| crystal | symmetry | system | theory | remark | D(E) averaged from about 0.2 eV below to about 0.2 eV above EF [states/eV per atom] |
|---|---|---|---|---|---|
| Ta₂NbC₃ (10-10) surface | P-3m1 | 5.4 Å thick film | rev-vdW-DF2 | - | 0.369 |
| TiPt₃ | - | slab cut parallel to the (111) plane, ca. 9 Å thick, outermost platinum exchanged for indium | WC | doubtful | 0.454 |